tetragonal TiAuAl (I4mm), (110) facet, 8.3 Å film
functional: r2SCAN+rVV10
near-Fermi-level density of states (DOS, window half-width ≈ 0.2 eV): 0.847 states/eV per atom

orthorhombic Mg₂CdS₂Se (Cmc2₁), antimony-on-magnesium substitution, 1 in 12
functional: DFT (PBEsol)
net spin magnetization integrated over the cell: 1 μB
maximum local spin moment: 0.303 μB